1. InGaZnO4 in a low-density amorphous state at 5.24 g/cm³, O atom (bonded to 2 In and 2 Zn; to 2 In and 1 Zn without the defect; 3.57 Å from the defect) at an O vacancy (charge +2; the missing O was bonded to 1 In, 1 Ga and 1 Zn; nearest metals Ga at 2.1 Å, In at 2.4 Å, Zn at 2.4 Å, Zn at 2.8 Å and In at 3.2 Å): DFT (r2SCAN) (remark: such values missed their lab check; a learned potential made the glass) ¹⁷O quadrupolar coupling constant C_Q 3.38 MHz, EFG asymmetry parameter η 0.83